formula & symmetry & system & functional & result & observed \\
\hline
Pb₂Sn₃HgS₆ & P1 & substitutional aluminum on the tin site (Al(Sn)) (site 2 of 3), 1 in 9 & DFT-PBEsol & a-axis lattice constant 4.047 Å; unit-cell parameter b 8.234 Å; lattice parameter c 9.213 Å; ⟨d⟩ from the doped site to its 6 NNs 2.720 Å; volume change per atom 0.131 % & - \\
GeSSe & P2₁/c & - & HSE06+D3 & a-axis lattice constant 6.511 Å; unit-cell parameter b 8.499 Å; lattice parameter c 6.051 Å; theoretical density 3.716 g cm⁻³; average distance from each atom to its closest neighbor 2.265 Å; conventional-cell β 101.4 ° & GeSSe (α): density 4 g/cm³ \\
Hf₃Ta₄NbC₈ & Cm & substitutional oxygen on the carbon site (O(C)) (site 2 of 8), 1 in 24 & DFT-r2SCAN & a-axis lattice constant 5.545 Å; unit-cell parameter b 3.201 Å; lattice parameter c 21.01 Å; ⟨d⟩ from the doped site to its 6 NNs 2.380 Å; volume change per atom 0.184 % & - \\
3C-SiC & F-43m & Cl substituting for C, 1 in 27 & DFT-r2SCAN & a-axis lattice constant 4.385 Å; ⟨d⟩ from the doped site to its 4 NNs 2.344 Å; volume change per atom 1.975 % & - \\